DFT results

Formula & Space group & Case & Method & Remark & Calculated E$_{gap}$ [eV] & observed \\
\hline
wurtzite magnesium telluride & P6$_{3}$mc & - & an optimally tuned hybrid with spin-orbit coupling & - & 3.94 & band gap 3.49 eV (β, wurtzite, direct) \\
platinum tin bromide (PtSnBr$_{6}$) & R3 & - & HSE06 & - & 1.56 & - \\
lithium neodymium sulfide (LiNdS$_{2}$) & P4/nmm & - & HSE06 & 4f levels left out & 0.74 & - \\
thallium lead mercury telluride (Tl$_{2}$PbHgTe$_{4}$) & C222 & - & r2SCAN+rVV10 & - & 0.00 & - \\
rubidium iron oxide (Rb$_{3}$FeO$_{4}$) & I$\bar{4}$2m & - & PBE & - & 0.54 & - \\
Y7Te8I5 & Cm & - & HSE06 & - & 1.78 & - \\
MgHSCl & P6$_{3}$mc & - & HSE06 & - & 4.82 & - \\
RbU2O6 & Cmcm & - & HSE06 & - & 2.93 & - \\
cesium vanadium fluoride (CsVF$_{4}$) & P4/mmm & - & r2SCAN+U & - & 1.72 & - \\
YCo2S & P4mm & no spin & r2SCAN & - & 0.00 & - \\
sodium fluoride (NaF$_{3}$) & R$\bar{3}$m & - & r2SCAN & - & 2.75 & - \\
CaO2 & Cmce & no spin & r2SCAN & - & 3.55 & - \\